Computed values

* I3P (space group R-3, No. 148): DFT (LDA) (remark: doubtful) electron band mass 1.35 m_0